{"compound": "iron diantimonide", "space_group": "I4/mcm", "method": "HSE06", "net magnetic moment μ [μ_B/atom]": 1.0}
{"compound": "ordered Sn0.5Ge0.5P0.25As0.75", "space_group": "C2", "method": "r2SCAN", "lowest zone-center optical phonon frequency (negative if imaginary) [cm⁻¹]": 40.53}
{"compound": "ordered K0.5Na0.5CuSe", "space_group": "P-3m1", "system": "under biaxial strain of -1% in the (0001) plane", "method": "PET-OMAD-S+D3(BJ) (machine-learned potential)", "strain energy [meV per atom]": 2.176, "average of the two in-plane principal stresses (tension taken as positive) [GPa]": -1.783}
{"compound": "PdCo3GeSi3", "space_group": "R3", "method": "PET-OMat-S (machine-learned potential)", "mean atomic volume [Å³/atom]": 12}
{"compound": "rhombohedral nickel carbide", "system": "[11-20] axis strained uniaxially by -1%", "method": "MACE-MPA-0 (machine-learned potential)", "lowest zone-center optical phonon frequency (negative if imaginary) [cm⁻¹]": 118.3}
{"compound": "TiNb4N5", "space_group": "Amm2", "method": "r2SCAN", "formation energy per atom [eV per atom]": -1.4}
{"compound": "In2Al2P3Sb", "space_group": "R3m", "system": "+2% biaxial strain in the (11-20) plane", "method": "evGW@r2SCAN", "calculated band gap [eV]": 1.1}
{"compound": "rhombohedral bismuth telluride", "system": "ε = -3.6% along [1-100], all other strain components zero", "method": "rVV10", "remark": "without LO-TO splitting", "maximum zone-center phonon frequency (no LO-TO splitting) [cm⁻¹]": 139, "experimental value": "unstrained Bi2Te3 (R-3m): highest zone-centre phonon = 134 cm⁻¹ (single crystal, 298 K, A1g Raman mode, bulk, Raman spectroscopy)"}